{"formula": "Ca2RuIrO6", "sg": "C2/m, No. 12", "xc": "rMS-RPBEl", "remark": "doubtful: it includes the strain energy of another functional's geometry", "mixing enthalpy with respect to Cmcm CaIrO3 and Cmcm CaRuO3 [meV per atom]": -9.323}